First-principles data

At the DFT-HSE06 level, wurtzite InAs in P63mc shows a bulk modulus K of 58 GPa. Measurements on InAs (zincblende, F-43m) find a bulk modulus of 57.9 GPa.
According to GFN1-xTB (tight binding), monoclinic C$_2$N$_5$Ti$_7$ in C2/m has a bulk modulus K of 244 GPa.
According to MACE-MPA-0 (machine-learned potential), triclinic Ag$_3$Au$_2$CuIn$_8$ in P1 has a bulk modulus K of 54 GPa.
At the DFT-HSE06 level, cubic Br$_3$Ca$_3$P in Pm-3m shows a bulk modulus K of 39 GPa.
At the PET-MAD-S 1.6 (machine-learned potential) level, PtAu4Cu5 in P4/mmm shows a bulk modulus K of 141 GPa.
At the AM05 level, tetragonal Cd$_2$Mg$_2$S$_3$Se in P4/mmm shows a bulk modulus K of 75 GPa.
According to SevenNet-0 (machine-learned potential), orthorhombic Ag$_3$CuLiZn$_4$ in Imm2 has a bulk modulus K of 78 GPa.
According to SevenNet-0 (machine-learned potential), TaAg2Pt2 in Cm has a bulk modulus K of 190 GPa.